Calculated properties

1. the reaction Rh(EtCp)(cod)* → Rh(EtCp)* + cod* on Rh(211) precovered with 7.9 O per nm², 1.78 nm² cell, cod: 1,5-cyclooctadiene: r2SCAN+rVV10//rev-vdW-DF2 (remark: the same calculation in rev-vdW-DF2 missed its lab check on clean surfaces' barriers; the layer rearranges into a higher form than its reference, and a lower one may exist; the clean surface was searched harder than the layer; DFT didn't follow the whole path; the slab's lower magnetic state isn't used; it binds differently on the clean surface; the clean surface's value is doubtful) difference in gas-referenced transition-state energy between the covered and clean surfaces (covered − clean) 3.00 eV
2. *IrF6 → *IrF5 + *F on Ir(211) predosed with hydrogen to 5.5 atoms nm⁻², supercell area of 1.09 nm²: r2SCAN+rVV10//rev-vdW-DF2 (remark: the same calculation in rev-vdW-DF2 missed its lab check on clean surfaces' barriers; it binds differently on the clean surface) difference in gas-referenced transition-state energy between the covered and clean surfaces (covered − clean) 1.10 eV
3. reaction Al(CH3)3* → Al(CH3)2* + CH3* on Al-terminated RuAl(100) precovered with 1.9 dmbd per nm², 1.61 nm² cell, dmbd: 2,3-dimethylbutadiene: r2SCAN+rVV10//rev-vdW-DF2 (remark: the same calculation in rev-vdW-DF2 missed its lab check on clean surfaces' barriers; the clean surface's cell may differ in width) difference in gas-referenced transition-state energy between the covered and clean surfaces (covered − clean) 0.58 eV
4. reaction SiH3N(CH3)2* → SiH2N(CH3)2* + H* on Si-terminated CoSi2(111) precovered with 2.7 Me-amd per nm², 1.49 nm² cell, Me-amd: N,N'-dimethylacetamidinate: optB88-vdW//rev-vdW-DF2 (remark: the same calculation in rev-vdW-DF2 missed its lab check on clean surfaces' barriers; the layer has a lower arrangement that the search missed; the clean surface was searched harder than the layer; it binds differently on the clean surface; the clean surface's cell may differ in width; the clean surface's value is doubtful) difference in gas-referenced transition-state energy between the covered and clean surfaces (covered − clean) 0.75 eV
5. MoOF4(ads) → MoOF3(ads) + F(ads) on Mo(110) at a CH3 precoverage of 7.1 nm⁻², supercell area of 1.12 nm²: RPBE//rev-vdW-DF2 (remark: the barrier may be too high, as the path starts above the reactants' lowest state; the layer rearranges into a higher form than its reference, and a lower one may exist) difference in gas-referenced transition-state energy between the covered and clean surfaces (covered − clean) 2.68 eV
6. the reaction Ti(CH3)2Cp2* → Ti(CH2)(CH3)Cp2* + H* on Si-terminated C54-TiSi2(111) precovered with 17.6 Ti per nm², 1.82 nm² cell: RPBE//rev-vdW-DF2 (remark: the program warned about an electronic state; it binds differently on the clean surface) difference in gas-referenced transition-state energy between the covered and clean surfaces (covered − clean) -1.59 eV
7. surface reaction H2(a) → 2 H(a) on ruthenium (0001) precovered with 2.5 MeCp per square nanometre, supercell area of 1.59 nm²: optB88-vdW//rev-vdW-DF2 (remark: the same calculation in rev-vdW-DF2 missed its lab check on clean surfaces' barriers; the clean surface's cell may differ in width) difference in gas-referenced transition-state energy between the covered and clean surfaces (covered − clean) 0.13 eV
8. reaction Co(iPr-amd)2* → Co(CH3CH(CH3)NC(CH3)NC(CH3)CH3)(iPr-amd)* + H* on Co/Si-terminated CoSi(100) precovered with 0.6 iPr-amd per nm², 1.56 nm² cell, iPr-amd: N,N'-diisopropylacetamidinate: r2SCAN+rVV10//rev-vdW-DF2 (remark: the same calculation in rev-vdW-DF2 missed its lab check on clean surfaces' barriers; the energy of spin polarization is rev-vdW-DF2's; DFT didn't follow the whole path; the slab's lower magnetic state isn't used; may be off by tenths of an eV, from the treatment of spin; may be bound too weakly, as this method favours another spin) difference in gas-referenced transition-state energy between the covered and clean surfaces (covered − clean) 2.25 eV
9. SiH2I2* → SiH2I* + I* on Si-terminated tetragonal MoSi2(112) with 5.6 I/nm² preadsorbed, supercell area of 1.24 nm²: RPBE//rev-vdW-DF2 (remark: the barrier may be far too high, as the path may not begin at the reactant's lowest pose; the surface itself rearranges; the layer rearranges into a higher form than its reference, and a lower one may exist; the search may have missed a lower arrangement of the layer; it binds differently on the clean surface) difference in gas-referenced transition-state energy between the covered and clean surfaces (covered − clean) 2.34 eV